{"formula": "aluminum nitride (AlN)", "case": "pair made of Sc at the Al position and the H interstitial, charge 0, spin 1/2, about Cs symmetry, nucleus: N with 3 Al at 1.86 to 1.87 Å and 1 Sc at 2.05 Å, 2.44 Å from the atom with the most spin, mean of 2 alike", "xc": "DD-PBE0 on HSE06 geometries", "remark": "this charge is never the stable one", "¹⁴N Fermi contact hyperfine constant [MHz]": 3.90, "axial part b of the ¹⁴N hyperfine interaction (A∥ = a_iso + 2b) [MHz]": 2.29, "¹⁴N quadrupole coupling constant e²qQ/h [MHz]": -0.94, "net unpaired spin inside the atomic Voronoi polyhedron [electrons]": 0.038}